{"compound": "Mn at the coincidence interface of Mo(110) with N-terminated wurtzite AlN(000-1)", "system": "most stable site, one solute atom per 0.84 nm², matched at 6:5 surface cells, rotated by 19.5°, AlN strained by 1.4% and -0.6%", "method": "DFT (r2SCAN)", "remark": "an idealized interface, with no sites tried inside the AlN", "shortest Mn-N distance from the solute [angstrom]": 2.37, "shortest Mn-Mo distance from the solute [angstrom]": 2.68, "shortest Mn-Al distance from the solute [angstrom]": 2.76, "Bader partial charge of the Mn impurity atom [e]": 0.51, "Hirshfeld magnetic moment on the Mn solute atom [μB]": 3.62, "Voronoi polyhedral volume of the Mn solute atom [Å^3]": 15.0}